- amorphous HfO$_{2}$ with 6.7 OH/nm² after adsorption of 1.7 HF/nm², A = 1.20 nm² per surface cell: RPBE//r2SCAN+rVV10 (remark: a rebuilt layer, which a real surface needn't reach; one patch of a glass that a learned potential made) shift of the vacuum level from the unmodified surface (against the potential deep in the slab) 0.32 eV